Cr4Al, (110) film, about 9 Å thick ({310} on the underlying cubic axes), with Mo for the outermost Cr / rev-vdW-DF2 / work function φ 3.91 eV